DFT results

| Compound | System | Theory | Remark | Stable defect charge at EF − EV = 0, with EV that of Si0.5Ge0.5 [e] | Equilibrium charge state with EF at the conduction band edge of Si0.5Ge0.5 [e] |
|---|---|---|---|---|---|
| a Si vacancy near the interface of SiO2 on relaxed Si0.5Ge0.5(001) | 3.3 Å into the Si0.5Ge0.5 from interface 2, at a site bonded to 2 Ge + 2 Si | TASK | one site in one model; shallow levels aren't counted; a nearby site is lower; a lower state of another sort isn't counted; includes a wider rearrangement of the stack | 0.00 | -2 |